| formula | symmetry | system | functional | remark | ΔE_f [eV per atom] | experiment |
|---|---|---|---|---|---|---|
| HfSnGe4Si2O16 | Cm | - | PBEsol | - | -2.20 | - |
| α-molybdenum disilicide | I4/mmm | - | PBEsol | - | -0.61 | formation enthalpy = -31.48 kcal/mol (298 K) |
| CdZnCl4 | C2/m | sheet, 1 layer | PBE+D3(BJ) | - | -1.15 | - |
| Mg2SnSiO6 | R3 | - | RPBE | doubtful: it includes the strain energy of another functional's geometry | -2.13 | - |
| Y4P2S3 | P-43m | - | PBE | - | -1.38 | - |
| Pd2GeSi | Pmc21 | - | MACE-MPA-0 (machine-learned potential) | - | -0.49 | - |
| BiSbTe3 | C2/m | - | MACE-MPA-0 (machine-learned potential) | doubtful: it includes the strain energy of another functional's geometry | -0.20 | - |
| Be24HfMn | C2/m | - | SCAN | doubtful: it includes the strain energy of another functional's geometry | -0.09 | - |
| LaSnPb2 | P4/mmm | - | rev-vdW-DF2 | - | -0.47 | - |
| Sb4S3Te3 | Cm | - | PET-OMAD-S+D3(BJ) (machine-learned potential) | - | -0.21 | - |
| FeCu4Al5 | P4/mmm | - | PBEsol | - | -0.25 | - |
| Pd2Ni2AuIn5 | Pm | - | PBEsol | - | -0.29 | - |
| Sn4SeS3 | Pm-3m | - | SevenNet-0 (machine-learned potential) | - | -0.40 | - |
| Al2PAs | P-4m2 | - | PBE | - | -0.55 | - |
| Sc3InN4 | Pmmm | - | PBE | doubtful: it includes the strain energy of another functional's geometry | -1.31 | - |
| In2SeS | P21/m | - | PET-MAD-S 1.6+D3(BJ) (machine-learned potential) | - | -0.69 | - |
| VTaMoNbO8 | Cmm2 | - | PBE | - | -2.35 | - |
| CdSn3O4 | Amm2 | - | PBE+D3(BJ) | - | -1.22 | - |
| Al3InGa4As8 | R3m | - | MACE-MPA-0 (machine-learned potential) | - | -0.38 | - |
| FeCoPt | Imm2 | - | MACE-MPA-0 (machine-learned potential) | - | -0.10 | - |
| NbGeCSi | P3m1 | - | PBEsol | - | 0.15 | - |
| Al3BP4 | P-43m | - | PBEsol | - | -0.39 | - |
| Al5Ga3N8 | P-4 | - | MACE-MPA-0 (machine-learned potential) | - | -1.11 | - |
| Al2In2PAs2Sb | Cmmm | - | LDA | doubtful: it includes the strain energy of another functional's geometry | -0.06 | - |
| Sc2ZnAl | Fm-3m | - | PET-OMat-S (machine-learned potential) | - | -0.43 | - |
| Ga3As2Sb | I-4m2 | - | r2SCAN | doubtful: it includes the strain energy of another functional's geometry | -0.35 | - |
| PtNiGeSi | Pmn21 | - | r2SCAN | - | -0.47 | - |
| Pt5Cu3Al2 | C2/m | - | SevenNet-l3i5 (machine-learned potential) | - | -0.48 | - |
| Fe8Co4NiPd3 | Pmm2 | - | PET-OMat-S (machine-learned potential) | - | 0.02 | - |
| Pb6TeSe2S3 | C2/m | - | PET-OMAD-S (machine-learned potential) | - | -0.50 | - |
| Ga8Te3SeS4 | - | ultrathin sheet | vdW-DF | doubtful: it includes the strain energy of another functional's geometry | -0.43 | - |
| Pd12In3Pb | Im-3m | - | LDA | - | -0.41 | - |